First-principles data

compound	space group	functional	result
Ti-Rh-Al compound TiRh₂Al	Fm3̄m	HSE06	formation energy per atom -1.2 eV per atom
Pt2GaS3	Cm	PBEsol	DOS within ~0.4 eV of E_F 0.323 states/eV per atom
Ga-Sn-Bi compound GaSnBi₂	Fm3̄m	rMS-RPBEl	formation energy per atom 0.1 eV per atom
CsNa₂PO₄	I4̄2m	HSE06	computed direct band gap 5.705 eV